Computed values

With WC, we obtain for Ba2Ag (I4/mmm) a calculated energy gap of 0.0 eV. Calculations on AlB2P3 (P3m1) with LDA (VWN) yield a calculated energy gap of 0.2 eV. Calculations on TiAl2 (P6/mmm) with PBEsol+SOC yield a calculated energy gap of 0.0 eV. Calculations on Pt2AgGa2 (P-3m1) with r2SCAN-L yield a calculated energy gap of 0.0 eV.